Computed values

InGa4AlSb6 (space group P3m1), -4.5% uniaxial strain along [11-20]
functional: SOGGA
E_strained − E_unstrained: 14.55 meV per atom
uniaxial stress σ (positive in tension): -3.646 GPa